1. Li on Ta's site in amorphous Ta50C25N25, mean over sites: DFT-r2SCAN (remark: a learned potential made the glass) Bader charge of Li 0.86 e, Bader volume of Li 3.0 Å³, magnetic moment of Li 0 μB, distance from Li to its nearest atom 2.01 Å